Simulation summary

We ran HSE06 with spin–orbit coupling on the InAs0.75Sb0.25/GaAs0.4375Sb0.5625 heterojunction grown on InAs(001) and found that its electron barrier from the first layer into the second is 0.416 eV, its hole barrier from the first layer into the second is -0.191 eV, its calculated first layer's gap is 0.063 eV and its calculated second layer's gap is 0.287 eV.
When the In0.5Al0.5Sb/In0.6875Al0.3125Sb heterojunction grown on In0.6875Al0.3125Sb(001) is calculated with HSE06 with spin–orbit coupling, the electron barrier from the first layer into the second is -0.196 eV, the hole barrier from the first layer into the second is -0.055 eV, the calculated first layer's gap is 0.884 eV and the calculated second layer's gap is 0.634 eV.
We ran HSE06 with spin–orbit coupling on the GaN/In0.125Al0.25Ga0.625N heterojunction grown on In0.125Ga0.875N(0001) and found that its electron barrier from the first layer into the second is -0.021 eV, its calculated first layer's gap is 3.040 eV and its calculated second layer's gap is 3.146 eV.
We ran HSE06 with spin–orbit coupling on the GaSb/In0.75Ga0.25As heterojunction grown on InAs(001) and found that its electron barrier from the first layer into the second is -0.894 eV, its hole barrier from the first layer into the second is 0.509 eV, its calculated first layer's gap is 0.610 eV and its calculated second layer's gap is 0.226 eV.
We ran HSE06 with spin–orbit coupling on Si0.90625Sn0.09375/Si0.84375Ge0.15625 on Si(001) and found that its electron barrier from the first layer into the second is 0.073 eV, its hole barrier from the first layer into the second is 0.236 eV, its calculated first layer's gap is 0.693 eV and its calculated second layer's gap is 1.001 eV.
When the Si/Si0.875Ge0.125 heterojunction grown on Si(001) is calculated with HSE06 with spin–orbit coupling, the electron barrier from the first layer into the second is 0.032 eV, the hole barrier from the first layer into the second is -0.133 eV, the calculated first layer's gap is 1.123 eV and the calculated second layer's gap is 1.022 eV.
We ran HSE06 with spin–orbit coupling on the InP/In0.6875Al0.0625Ga0.25As0.75P0.25 heterojunction grown on InP(110) and found that its electron barrier from the first layer into the second is -0.197 eV, its hole barrier from the first layer into the second is -0.334 eV, its calculated first layer's gap is 1.384 eV and its calculated second layer's gap is 0.853 eV.
We ran HSE06 with spin–orbit coupling on the AlAs0.75Sb0.25/Al0.3125Ga0.6875As0.9375Sb0.0625 heterojunction grown on AlAs(001) and found that its electron barrier from the first layer into the second is 0.152 eV, its hole barrier from the first layer into the second is -0.035 eV, its calculated first layer's gap is 1.430 eV and its calculated second layer's gap is 1.547 eV.